## argutite (GeO<sub>2</sub>), (0 0 1) slab, t<sub>film</sub> = 5.8 Å
r2SCAN results
surface energy: 1.40 J/m²

## CsCl-type AlPt (1 1 0) surface, t<sub>film</sub> = 10.8 Å
MACE-MPA-0 (machine-learned potential) results
surface energy: 0.84 J/m²

## CV<sub>2</sub> (11-20) surface [P-3m1], t<sub>film</sub> = 5.7 Å
PET-OMat-S (machine-learned potential) results
surface energy: 3.36 J/m²

## Br<sub>2</sub>ClCsGe (0 1 0) surface [Cm], t<sub>film</sub> = 16.0 Å
r2SCAN results
surface energy: 0.09 J/m²